compound  space group  theory  result
orthorhombic SbSBr  No. 62  r²SCAN+D3(BJ)  electron effective mass m* 0.40 m_e
tetragonal GeSn3  No. 115  PET-MAD-S 1.6 (machine-learned potential)  atomic volume 32.3 Å³ per atom